First-principles data

- AgS₂ (Pa3̄), (001) facet, 15.3 Å thin film: r2SCAN work function φ 5.31 eV
- Rh3Ni7 (C2/m), (110) surface, 13.8 Å film: PBEsol work function φ 4.90 eV
- Pt2Pd5 (C2/m), (001) surface, 18.2 Å film: HSE06 work function φ 4.77 eV
- Rh5Ni, (110) film, about 8 Å thick ({100} on the underlying cubic axes), with Pt for the outermost Ni: HISS work function φ 5.46 eV